DFT results

formula; space group; system; method; remark; result
WSi₅C₆; Pmm2, No. 25; neutral C monovacancy (site 2 of 4), 48-atom cell; BEEF-vdW; -; DOS near EF (about ±0.4 eV) 0.233 states/eV per atom
strontium iron niobate; P2₁/c, No. 14; -; PBEsol+DMFT; not the ground state; "largest lasting magnetic moment of any d shell in the paramagnetic regime 4.672 μB; max. instantaneous d moment 4.703 μB"
Ti2CuAl3; P3m1; Pt substituting for Cu, 1 in 4; r2SCAN-L; -; DOS near EF (about ±0.4 eV) 0.720 states/eV per atom
Ba2Ag5BiS6; C2/m; As substituting for S (next to 3 Ag, 2 Ba and 1 Bi), 8.33% As; DD-RSH-CAM; -; "computed widest gap in the density of states around EF 1.702 eV; computed energy gap between occupied and unoccupied states 0.000 eV"
tantalum disulphide; -; 2D sheet; HSE; -; DOS near EF (about ±0.4 eV) 0.388 states/eV per atom
TiCu₃AgAl; Amm2, No. 38; -; OFR2; doubtful: it includes the strain energy of another functional's geometry; ΔH_mix relative to TiCu₄Al (Cmmm) and TiAg₄Al (Cmmm) 44.85 meV/atom
Bi₃Te₄; -; I atom occupying a Te lattice site (6-fold site) in a sheet, 6.25% I; MS1; -; DOS near EF (about ±0.4 eV) 0.456 states/eV per atom
ZrPt₂S₂Se₄; Cm, No. 8; 2D sheet, 1 layer; rVV10; -; formation enthalpy -0.6 eV/atom
TaCrAlC; P6̄m2, No. 187; (112̄0) surface, 7.4 Å film; HSE12s; -; computed Eg 0.0 eV
La₆RhSn₂; P6̄2m, No. 189; (101̄0) surface, 22.0 Å film; HSE; -; computed Eg 0.0 eV
AgMnSe₂; R3m, No. 160; Mg atom occupying a Mn lattice site, 1 in 7; GGA-PBEsol; not the ground state; "DOS near EF (about ±0.4 eV) 0.448 states/eV per atom; spin polarisation near the Fermi level 34.31 %; net spin magnetization integrated over the cell 22.95 μB; maximum site-projected spin moment 3.616 μB"
Cs₂Pt₃Te₄; Fmmm, No. 69; -; GGA-PBEsol; -; computed minimum vertical band gap 1.080 eV
CdZnS₂; Pmn2₁, No. 31; (110) surface, 10.2 Å film; N12-SX; -; computed minimum vertical band gap 2.926 eV
IrRhCoAl₃; P4mm, No. 99; (110) surface, 4.2 Å film; GGA-PBEsol; doubtful; DOS near EF (about ±0.2 eV) 0.976 states/eV per atom
BaCuBiAs; P4/nmm, No. 129; (100) surface, 6.5 Å film; GGA-PBEsol; doubtful; DOS near EF (about ±0.2 eV) 0.800 states/eV per atom
InSb₅Se₄Te₅; -; neutral In-on-Te antisite (site 3 of 5) in a sheet, 30-atom cell; HSE; -; "computed widest gap in the density of states around EF 0.332 eV; computed energy gap between occupied and unoccupied states 0.000 eV"